DFT results

Calculations on the (10-10) surface of IrCo5 (P-62m) (3.8 Å film) with DFT (PBEsol) yield a work function Φ of 4.49 eV.